QSGW run on SrMg2Bi2 (I4/mmm), +2% biaxial strain in the (001) plane (remark: doubtful: the step to a band edge, which was taken from another method's bands, may not hold here) finished: calculated band-gap energy = 0.28 eV
HSE03 run on SnHfV2S8 (P2/m), on the lattice of SnHfNb2S8 finished: calculated band-gap energy = 0.00 eV